Calculated properties

At the r2SCAN+rVV10 level, tetragonal CsRbTl2Br8 (space group No. 82) shows a 6p-projected electron count per Tl site in the occupied bands of 1.4, a 4p-projected electron count per Br site in the occupied bands of 5.4 and a centre of gravity of the occupied Br 4p states with respect to the top of the valence band of -0.94 eV.
At the r2SCAN+rVV10 level, monoclinic C20H11NO2 (space group No. 15) shows a 2p-projected electron count per C site in the occupied bands of 2.7, a centre of gravity of the occupied C 2p states with respect to the top of the valence band of -5.22 eV, a 1s-projected electron count per H site in the occupied bands of 0.7, a centre of gravity of the occupied H 1s states with respect to the top of the valence band of -6.02 eV, a 2p-projected electron count per O site in the occupied bands of 4.6 and a centre of gravity of the occupied O 2p states with respect to the top of the valence band of -3.27 eV.